Simulation summary

Within HSE06, RbGaO2 [I-42d, tetragonal] is found to have a ΔHf of -1.9 eV per atom. Mg6SSe5 [C2/m] was studied in PET-OMAD-S (machine-learned potential), where its ΔHf equals -1.3 eV per atom.